DFT results

In substituting for Al in CuAlSi2N4 in I-4 (1 in 4) was studied in MACE-MPA-0 (machine-learned potential), where its substitution energy equals 3.10 eV.
A 2D form of Janus PtSSe in P3m1, trigonal (1-layer slab) was studied in PBEsol (remark: doubtful), where its ionization energy equals 6.33 eV.
Zr<sub>2</sub>TiSi<sub>3</sub>O<sub>12</sub> in P2, monoclinic was studied in LDA, where its volume equals 15.1 Å³/atom.
The N<sub>Ge</sub><sup>×</sup> defect in GeSi<sub>2</sub>N<sub>4</sub> in Cc, monoclinic (28-atom simulation cell) was studied in PBE, where its mean outward shift of the defect site's first shell of neighbours equals -0.074 Å and its largest shift of a host atom equals 0.327 Å.